Computed values

bare Ru(0001), reaction MoO2Cl2 → MoO2Cl* + Cl* at a full inhibitor layer of aniline (bound by aniline → C6H6N* + ½ H2; 1.9 per nm²), 1.57 nm² cell
functional: optB88-vdW//r2SCAN+rVV10
remark: not checked against measurements
reaction energy (from the separated reactants to the adsorbed products): -3.50 eV

substitutional N on the O site in amorphous Ga-Zn-O (Ga:Zn = 1:1), O site, d(O–Ga) = 1.92, 1.96 Å and d(O–Zn) = 2.00, 2.21 Å in the pristine structure
functional: DD-PBE0
remark: a learned potential made the glass; not checked against measurements, and a related check on crystals missed; one site in one model
transition level below conduction band (+1/-1): 2.39 eV
transition level above valence band (+1/-1): 1.80 eV

α-cristobalite SiO2(101) surface with 2.4 OSi(CH3)3 and 2.4 OH groups per nm², N atom (in F2N; bonded to 2 F, and to C of the surface) of reacted NF3 (split into CH3F2N (with CH3 from the slab, with no bond to the surface) and F (on Si)), coverage 0.61 × 10¹⁴ cm⁻²
functional: PBEsol ΔSCF on r2SCAN+rVV10 geometries
remark: not checked against measurements; one of several forms of this termination; other products may be lower; less sure, as electrons probably drifted into a level that the hole pulls down
core-level N 1s binding-energy shift (relative to N bonded to 3 F in gaseous NF3): -5.35 eV

clean TiN(100), bis(ethylcyclopentadienyl)ruthenium adsorbed on a full inhibitor layer of hexamethyldisilazane (bound by SiMe3(NHSiMe3) → Si2C6H18N* + ½ H2; 1.7 per nm²), less one molecule per cell,, 10 Pa gas pressure, 1.78 nm² cell
functional: transition-state theory on r2SCAN+rVV10
remark: not checked against measurements; with estimated vibrations
log10 of the equilibrium fractional coverage by the intact molecule, ignoring reactions (250 °C): -2.4

SiO2/strained-Si0.75Ge0.25(001) (in-plane lattice constant of Si), Si dangling bond (backed by three Si) with As in place of the Si (charge 0; 0.6 Å into the Si0.75Ge0.25 from the interface; nearest its centre are As at 0.0 Å, Si at 2.4 Å and Si at 2.4 Å) in a stack
functional: PBEsol on HSE06 geometries
remark: atoms' shifts narrowly missed their lab check; one small model of the interface; the alloy is an ordered stand-in
initial-state O 1s binding-energy shift caused by the defect (one atom 3.9 Å from the defect's centre): -0.02 eV
initial-state Si 2p binding-energy shift caused by the defect (mean over 2 atoms 3.9 Å from the defect's centre): 0.01 eV
initial-state Si 2p binding-energy shift caused by the defect (one atom 4.0 Å from the defect's centre): 0.01 eV
initial-state O 1s binding-energy shift caused by the defect (one atom 4.0 Å from the defect's centre): -0.02 eV
initial-state Si 2p binding-energy shift caused by the defect (one atom 4.1 Å from the defect's centre): 0.01 eV
initial-state O 1s binding-energy shift caused by the defect (one atom 4.1 Å from the defect's centre): 0.00 eV

freestanding (101)-oriented rutile GeO2 (P42/mnm) film 2 cation layers thick, bare surfaces
functional: HSE06 on r2SCAN+rVV10 geometries
remark: not checked against measurements; the film left that phase as it relaxed, and what it became depends on the search
excess energy per surface area (mean of both faces, relative to the crystal): 0.919 J/m²
energy relative to the bulk rutile (P42/mnm) phase: 664.4 meV per cation
magnitude of the difference between its faces' vacuum levels: 0.00 eV

amorphous Si3N4 with 4.3 NH2 and 4.3 NH per nm², reaction MoOF4 → MoOF3* + F* (opening one of the surface's Si-N bonds), 1.16 nm² cell
functional: rev-vdW-DF2//r2SCAN+rVV10
remark: not checked against measurements; its edge-sharing tetrahedra may be unusually reactive; one patch of a glass that a learned potential made; the slab has a lower form
reaction energy (from the separated reactants to the adsorbed products): -1.45 eV

a-HfO2/a-SiO2 stack, Si atom (bonded to 4 O at 1.57 to 1.65 Å; 3.3 Å from the defect's centre; 0.8 Å into the amorphous SiO2 from the interface) at interstitial H (charge -1; 0.5 Å into the amorphous SiO2 from the interface) in a stack
functional: HSE06 ΔSCF
remark: atoms' shifts narrowly missed their lab check; one small model of the interface; includes a wider rearrangement of the stack; the frozen core made Si's shifts 12% too large in test molecules
core-level Si 2p binding-energy shift (relative to the mean line inside the amorphous SiO2 without the defect): -0.82 eV